- AgSe2O5 in P-1, Cd atom occupying an Ag lattice site, substitution level 1/4: LDA (remark: doubtful: it includes the strain energy of another functional's geometry) substitutional energy -1.97 eV
- (11-20)-oriented RuLa surface in P63/mmc, 4.9 Å thick film: r2SCAN average distance from each atom to its closest neighbor 2.647 Å, slab thickness d between the centres of the outermost atoms 3.075 Å, smallest interatomic separation 2.422 Å
- K2YBiS4 in P2/m, neutral Y-on-Bi antisite, 32-atom cell, from the pure elements: HSE06 (remark: doubtful: it includes the strain energy of another functional's geometry) defect formation energy -5.07 eV
- TiMnLaGe2 in I-4m2: MACE-MPA-0 (machine-learned potential) (remark: without LO-TO splitting) maximum zone-center phonon frequency (no LO-TO splitting) 246 cm-1
- SnZn2Cu4GeSeS3Te4 in Cm: PET-OMat-S (machine-learned potential) polycrystalline shear modulus in the Voigt-Reuss-Hill approximation 23.29 GPa, polycrystalline Young's modulus (Hill) 61.12 GPa, Γ-point frequency of the computational cell's topmost phonon branch 283.1 cm-1, E_mix (ref. Cu4Zn2Sn2SeS3Te4 and Cu4Zn2Ge2SeS3Te4, both Cm) 5.203 meV/atom, Poisson's ratio from the Hill-averaged bulk and shear moduli 0.312, longitudinal sound velocity v_l (polycrystalline) 3.991 km/s
- Al12W in Im-3, La atom occupying a W lattice site, substitution level 1/4: HSE06 substitutional energy 3.86 eV
- ZrGe2O6 in C2/c, Bi atom occupying a Zr lattice site, substitution level 1/4: r2SCAN+D3(BJ) net spin magnetic moment per cell 1 μ_B, largest local spin magnetic moment μ_spin 0.183 μ_B
- PtTaSe2Te2 in P-3m1, P atom occupying a Se lattice site, substitution level 1/8: r2SCAN N(E) within ~0.4 eV of E_F 0.362 states/eV per atom